Computed values

Q: What does DFT (LDA) give for LiScSe2 [P3m1]?
A: The harmonic average of the effective mass of holes over crystal directions is 0.363 m_0.